[DFT-r2SCAN] MgFe2O3 (C2/m) (remark: not the ground state): net magnetization = 0.0 μB per atom
[DFT-r2SCAN] hexagonal NbZrN2 (P-6), fixed ZrWN2 cell: ab-plane electron-phonon resistivity at 300 K = 111.5 μΩ·cm, phonon-limited electrical resistivity ρ_c at 300 K = 59.35 μΩ·cm, electron-phonon mass enhancement parameter λ = 0.557, electron MFP at 300 K = 3.219 nm
[MACE-MPA-0 (machine-learned potential)] cubic HfCa6O8 (Fm-3m): formation energy = -3.3 eV per atom
[DFT-PBEsol] tetragonal HfTaSi2P2 (P4mm): cell volume per atom = 15 Å^3/atom